DFT results

crystal & observed & functional & mass per unit volume [g/cm^3] & density of states at the Fermi level [per eV per atom] \\
\hline
Ti3P-type Ta$_3$Ge & Ta3Ge (Fe3P type, I-4): density 14.83 g/cm³ (X-ray density, X-ray powder diffraction) & OFR2 & 15.03 & 0.52 \\